Calculations on the (001) face of Ti2Fe3Pt4 (space group C2/m) (slab thickness = 7.7 Å) with BEEF-vdW yield a density of states within about 0.2 eV of the Fermi energy of 0.942 states/eV per atom, a spin polarization near the Fermi level of -34.83 % and a largest local magnetic moment (spin contribution) of 2.949 μB.
Calculations on the (100) face of CaRh2Si2 (space group I4/mmm) (slab thickness = 4.0 Å) with SCAN+rVV10 (remark: doubtful) yield a density of states within about 0.2 eV of the Fermi energy of 0.554 states/eV per atom.
Calculations on Co2Ag3Al3 (space group Cm) with DFT (PBEsol) yield a density of states within about 0.2 eV of the Fermi energy of 0.576 states/eV per atom, a spin polarization near the Fermi level of -27.93 % and a largest local magnetic moment (spin contribution) of 1.062 μB.
With HSE06 hybrid DFT, we obtain for the (110) surface of TiAu2Al (space group Fm-3m) (4.5 Å film) a density of states within about 0.2 eV of the Fermi energy of 0.654 states/eV per atom.